First-principles data

[the Boltzmann equation for a metal (on r2SCAN's electron-phonon coupling, with PBEsol's spin-orbit correction)] CoNiPtSi6 [Imm2], spin-orbit: if heavy: r2SCAN electron-phonon resistivity at 300 K, SOC-corrected where applicable = 9.40 μΩ cm, minimum over directions of the phonon-limited resistivity ρ at 300 K (r2SCAN, with SOC correction if any) = 8.78 μΩ cm, resistivity along the most resistive direction divided by that along the least resistive (r²SCAN, any spin-orbit correction included) = 1.13, electronic mean free path ℓ at T = 300 K = 24.2 nm, Drude relaxation time at 300 K (r2SCAN, with any spin-orbit correction) = 23.9 fs, ρ(300 K) for 8 nm × 8 nm wire (r2SCAN, SOC-corrected where applicable) = 33.8 μΩ cm
[phonons alone in r2SCAN, at 300 K] ordered ScSe0.75S0.25 [P-3m1], spin-orbit: if heavy: r2SCAN electron-phonon resistivity at 300 K, SOC-corrected where applicable = 48.50 μΩ cm, electron mean free path λ at 300 K (r2SCAN, with any SOC correction) = 6.7 nm